Calculated properties

Calculations on CaLaAlO4 [I4mm] (element: O, face: (1 0 0)) with DFT (r2SCAN) yield a surface oxygen vacancy formation energy of 6.09 eV.